Computed values

At the PBEsol (partly with r²SCAN force constants) + T-matrix and Boltzmann transport level, a Co atom occupying a C lattice site in zinc-blende carborundum (1E20 defects/cm3 of charge +1, Co shifted off its lattice site (interstitial-like, adjacent vacancy), phonon scattering by carriers not included) (remark: the same calculation in r2SCAN missed its lab check on dopants that give free carriers; may not be converged in the phonon mesh; from a small supercell, whose images affect the defect strongly; rough, as a distortion around the defect is nearly unstable) shows a lattice thermal conductivity at room temperature with defect scattering from the mass difference only of 249 W/(m K).